Si(110), with one H on each top Si atom, after replacing 0.8 H per nm² by Br, 1.25 nm² cell by r²SCAN+rVV10 => broken back-bond count per simulation cell 0.0
hydroxylated m-HfO2 (001) surface, bridging OH density 7.6 nm⁻², following replacement of 1.9 OH nm⁻² by F, 1.05 nm² cell by r²SCAN+rVV10 => broken back-bond count per simulation cell 0.0
β-Si3N4(0001) with 6.0 NH2 and 6.0 NH per nm², after replacing 4.0 NH2 per nm² by Br, 1.50 nm² cell by r²SCAN+rVV10 => broken back-bond count per simulation cell 0.0
initially clean Al(111) after adsorption of 7.3 O atoms per nm², 0.83 nm² cell by r²SCAN+rVV10 => broken back-bond count per simulation cell 0.0